Simulation summary

Q: What does r2SCAN+rVV10 shifted to the HSE06 gap give for CdOH [C2/m]?
A: The static refractive index n(0) is 2.24, the electronic contribution to the dielectric constant is 5.03, the optical constant n at 589 nm is 2.47, the optical birefringence (λ → ∞) is 0.092, the birefringence Δn at 589 nm is 0.161 and the energy at which direct absorption first reaches 1 per micrometre is 2.84 eV.

Q: What does r²SCAN give for Ti2In5 [P4/mbm]?
A: The n(Ti 3d) per atom summed over filled states is 2.9, the occupied Ti 3d band center relative to the Fermi level is -1.60 eV, the n(In 5s) per atom summed over filled states is 1.1, the occupied In 5s band center relative to the Fermi level is -5.96 eV, the n(In 5p) per atom summed over filled states is 2.2 and the occupied In 5p band center relative to the Fermi level is -3.32 eV.

Q: What does r²SCAN give for trigonal Ag1 Au2 Ga2 Sc1 [P3̄m1]?
A: The shortest Au–Ga distance is 2.57 Å, the shortest Ag–Ga distance is 2.96 Å and the shortest Sc–Au distance is 2.98 Å.

Q: What does r2SCAN+rVV10 give for tetragonal Hg1 O1 Pb1 [P4/nmm]?
A: The average Bader charge of Pb is 1.26 e, the average Bader charge of Hg is -0.05 e and the average Bader charge of O is -1.21 e.